Calculations on the (10-10) surface of Ti3In3Al2 (P-62m) (19.2 Å film) with DFT-r2SCAN yield a N(E) within ~0.2 eV of E<sub>F</sub> of 0.632 states/eV per atom.
Calculations on the (010) surface of CaAg2ZnF8 (C2/m) (3.4 Å film) with DFT (LDA) yield a N(E) within ~0.2 eV of E<sub>F</sub> of 0.675 states/eV per atom.
With DFT-PBEsol, we obtain for Y4SnC2Bi (P-6m2) a N(E) within ~0.2 eV of E<sub>F</sub> of 0.379 states/eV per atom, a VRH shear modulus G of 49.63 GPa, a modulus of elasticity (Hill average) of 124.5 GPa, an elastic stiffness constant C<sub>11</sub> of 155.4 GPa, an elastic stiffness constant C<sub>12</sub> of 52.07 GPa and an elastic stiffness constant C<sub>13</sub> of 47.22 GPa.
Calculations on a hexagonal GaAl<sub>5</sub>(11-20) slab (P-6m2) (4.3 Å thick layer) with optB88-vdW (remark: doubtful) yield a N(E) within ~0.2 eV of E<sub>F</sub> of 0.435 states/eV per atom.
With DFT-PBEsol, we obtain for an orthorhombic Ti<sub>5</sub>MoMn<sub>6</sub>(001) slab (Immm) (12.5 Å thick layer) a N(E) within ~0.2 eV of E<sub>F</sub> of 1.058 states/eV per atom, a degree of spin polarisation around E<sub>F</sub> of -20.83 % and a maximum spin magnetic moment on a single atom of 1.669 μB.
Calculations on the (001) surface of UMoC2 (Pnma) (11.0 Å film) with rVV10 yield a N(E) within ~0.2 eV of E<sub>F</sub> of 1.226 states/eV per atom.
Calculations on a tetragonal Ti<sub>2</sub>CrZn(110) slab (P4/mmm) (8.7 Å thick layer) with vdW-DF2 yield a N(E) within ~0.2 eV of E<sub>F</sub> of 1.354 states/eV per atom.
Calculations on a tetragonal SrScP(100) slab (P4/nmm) (22.9 Å thick layer) with r2SCAN+SOC yield a N(E) within ~0.2 eV of E<sub>F</sub> of 0.753 states/eV per atom.
With DFT-r2SCAN, we obtain for tetragonal Ag<sub>7</sub>Al (I4/mmm) a N(E) within ~0.2 eV of E<sub>F</sub> of 0.260 states/eV per atom.
Calculations on a tetragonal Gd<sub>2</sub>AgZn(110) slab (P4/mmm) (5.1 Å thick layer) with DFT-PBEsol yield a N(E) within ~0.2 eV of E<sub>F</sub> of 1.900 states/eV per atom, a degree of spin polarisation around E<sub>F</sub> of -15.41 % and a maximum spin magnetic moment on a single atom of 7.074 μB.
Calculations on an orthorhombic Pd<sub>5</sub>NiGeSi<sub>2</sub>(010) slab (Amm2) (16.9 Å thick layer) with DFT-HSE06 yield a N(E) within ~0.2 eV of E<sub>F</sub> of 0.159 states/eV per atom.
With mBEEF, we obtain for a tetragonal Pt<sub>8</sub>Te(001) slab (I4/mmm) (5.9 Å thick layer) a N(E) within ~0.2 eV of E<sub>F</sub> of 0.999 states/eV per atom.
Calculations on a tetragonal BaCa(100) slab (P4/nmm) (9.3 Å thick layer) with DFT-HSE06 yield a N(E) within ~0.2 eV of E<sub>F</sub> of 0.980 states/eV per atom.
Calculations on CaPtGa (P-6m2) with DFT-PBEsol yield a N(E) within ~0.2 eV of E<sub>F</sub> of 0.575 states/eV per atom, an average Fermi velocity of 6.201 10⁵ m/s, a VRH shear modulus G of 22.87 GPa, a modulus of elasticity (Hill average) of 62.10 GPa, an elastic stiffness constant C<sub>11</sub> of 149.6 GPa and an elastic stiffness constant C<sub>12</sub> of 116.9 GPa.
With rMS-RPBEl, we obtain for a tetragonal Ti<sub>4</sub>PtZn(101) slab (P4/mmm) (8.9 Å thick layer) a N(E) within ~0.2 eV of E<sub>F</sub> of 0.940 states/eV per atom.
Calculations on the (010) surface of InSbTe4 (C2/m) (8.6 Å film) with DFT-r2SCAN yield a N(E) within ~0.2 eV of E<sub>F</sub> of 0.433 states/eV per atom.
With SG4, we obtain for the (10-11) surface of Pt2Au3 (R-3m) (9.8 Å film) a N(E) within ~0.2 eV of E<sub>F</sub> of 0.702 states/eV per atom.
Calculations on a trigonal SrLa<sub>2</sub>(10-10) slab (P-3m1) (13.1 Å thick layer) with r2SCAN+SOC yield a N(E) within ~0.2 eV of E<sub>F</sub> of 1.616 states/eV per atom.
With DFT-PBEsol, we obtain for the (010) surface of WIrRh (P21/m) (6.5 Å film) a N(E) within ~0.2 eV of E<sub>F</sub> of 1.236 states/eV per atom.
With DFT-HSE06, we obtain for a film, in (11-20) orientation, of Ti<sub>2</sub>O<sub>3</sub> (~8 Å thick, outermost O replaced by S) a N(E) within ~0.2 eV of E<sub>F</sub> of 0.210 states/eV per atom.
With MS0, we obtain for a two-dimensional (2D) nanosheet of orthorhombic LaTe<sub>2</sub>S (Cmcm) (1-layer) a N(E) within ~0.2 eV of E<sub>F</sub> of 0.159 states/eV per atom.
Calculations on a tetragonal Nb<sub>6</sub>PtGa(100) slab (I4/mmm) (9.5 Å thick layer) with DFT-PBEsol (remark: doubtful) yield a N(E) within ~0.2 eV of E<sub>F</sub> of 1.107 states/eV per atom.
Calculations on a tetragonal SrRu<sub>2</sub>GeAs(100) slab (I4mm) (6.3 Å thick layer) with DFT-PBEsol yield a N(E) within ~0.2 eV of E<sub>F</sub> of 0.910 states/eV per atom.
Calculations on a tetragonal Pd<sub>2</sub>CuIn(100) slab (I4/mmm) (6.1 Å thick layer) with r2SCAN+SOC yield a N(E) within ~0.2 eV of E<sub>F</sub> of 0.340 states/eV per atom.
With DFT-r2SCAN, we obtain for an orthorhombic Y<sub>2</sub>IrSi(010) slab (Amm2) (8.3 Å thick layer) a N(E) within ~0.2 eV of E<sub>F</sub> of 0.723 states/eV per atom.
With r2SCAN+SOC, we obtain for trigonal La<sub>3</sub>Bi<sub>2</sub>S (P-3m1) a N(E) within ~0.2 eV of E<sub>F</sub> of 0.398 states/eV per atom.
Calculations on the (101) surface of Hf3FeRh2 (P4/mmm) (11.9 Å film) with DFT-PBEsol yield a N(E) within ~0.2 eV of E<sub>F</sub> of 0.802 states/eV per atom, a degree of spin polarisation around E<sub>F</sub> of 9.31 % and a maximum spin magnetic moment on a single atom of 0.629 μB.
With DFT-PBEsol, we obtain for monoclinic CaLa<sub>2</sub>Ni<sub>4</sub>Ga<sub>2</sub> (C2/m) a N(E) within ~0.2 eV of E<sub>F</sub> of 0.635 states/eV per atom.
Calculations on a film, in (11-20) orientation, of MoRuGe (film thickness ~8 Å, plane indexed on the ordered lattice, Co replacing the outermost Ru atoms) with HSEsol yield a N(E) within ~0.2 eV of E<sub>F</sub> of 0.315 states/eV per atom.
With DFT-PBEsol, we obtain for orthorhombic CoNi<sub>2</sub>Te<sub>2</sub> (Ibam) a N(E) within ~0.2 eV of E<sub>F</sub> of 0.544 states/eV per atom.
With DFT-HSE06, we obtain for a filled Re3B-type V<sub>3</sub>PN(110) slab (11.7 Å thick layer) a N(E) within ~0.2 eV of E<sub>F</sub> of 0.480 states/eV per atom.
Calculations on a tetragonal KPrTe<sub>4</sub>(100) slab (P4/nbm) (10.2 Å thick layer) with DFT-PBEsol yield a N(E) within ~0.2 eV of E<sub>F</sub> of 1.302 states/eV per atom and a maximum spin magnetic moment on a single atom of 2.137 μB.